DFT results

oxygen vacancy occupied by two hydrogen atoms in low-density amorphous InGaZnO$_{4}$ (5.53 g/cm³) by HSE06 (remark: a learned potential made the glass; not checked against measurements) → standard deviation over sites of the reaction energy per H of filling the vacancy from H2 gas (charge 0 when empty and 0 when filled, Fermi level at the conduction band minimum) 0.34 eV, standard deviation over sites of the reaction energy per H of filling the vacancy from H2 gas (charge +2 when empty and 0 when filled, Fermi level at the conduction band minimum) 0.38 eV